Calculated properties

compound & case & method & remark & result \\
\hline
monoclinic (P21/c) Hf0.5Zr0.5O2 with Ga on 12.5% of the cation sites and Ta on 12.5% of the cation sites & stress-free, one quasi-random Hf12Zr12Ga4Ta4O64 cell & r2SCAN+rVV10 & - & Born effective charge Z* of Ga (average) 3.62 e; Born effective charge Z* of Hf (average) 5.20 e; Born effective charge Z* of Zr (average) 5.26 e; Born effective charge Z* of Ta (average) 6.19 e; Born effective charge Z* of O (average) -2.57 e \\
OH⁻-induced splitting of Ge(SiH$_3$)$_3$-SiH$_3$ (SiGe model cluster) at its Ge–Si bond under aqueous conditions & microsolvated by 3 additional H2O, c(etchant) = 1 mol/L, direct path without an adduct & r2SCAN-D4/SMD//B3LYP-D4 & this method missed its lab check; in ωB97M-V/SMD it lies below a neighboring minimum, so is no barrier from that side & Gibbs free energy change from the isolated reactants to the first transition state, where the germanium–oxygen bond forms and the germanium–silicon bond breaks, at 25 °C 122.5 kJ/mol \\